DFT results

Calculations on orthorhombic Mn5CP2 [Pbam] with r2SCAN+rVV10 (remark: the magnetic order is undecided) yield a total magnetic moment per atom of 0.00 Bohr magnetons per atom.

Calculations on MnGeSb2 [I-42d] with r2SCAN+rVV10 yield a total magnetic moment per atom of 0.00 Bohr magnetons per atom.

Calculations on orthorhombic BeCr2N3 [Cmc21] with GGA-PBEsol yield a total magnetic moment per atom of 0.00 Bohr magnetons per atom.

With r²SCAN, we obtain for cubic MnCoGa8 [Pm-3m] a total magnetic moment per atom of 0.23 Bohr magnetons per atom.

Calculations on tetragonal KNaRu2O6 [P4/mmm] with r²SCAN yield a total magnetic moment per atom of 0.00 Bohr magnetons per atom.

With r²SCAN, we obtain for LaNdCo3 [Cmc21] (remark: 4f moments left out) a total magnetic moment per atom of 0.00 Bohr magnetons per atom.

With r2SCAN+rVV10, we obtain for tetragonal FeP3N6 [P43212] a total magnetic moment per atom of 0.00 Bohr magnetons per atom.

With r2SCAN+rVV10, we obtain for orthorhombic BPF6 [Pmmn] a total magnetic moment per atom of 0.00 Bohr magnetons per atom.

With r2SCAN+rVV10, we obtain for orthorhombic ZrZnBi2 [Cmc21] a total magnetic moment per atom of 0.00 Bohr magnetons per atom.

Calculations on orthorhombic CaY2CrFe2C6 [Amm2] with r²SCAN yield a total magnetic moment per atom of 0.45 Bohr magnetons per atom.

Calculations on TiTa2AgZnSn2Ge [P4/m] with r²SCAN yield a total magnetic moment per atom of 0.00 Bohr magnetons per atom.

With r²SCAN, we obtain for MgTa [Pm-3m] a total magnetic moment per atom of 0.00 Bohr magnetons per atom.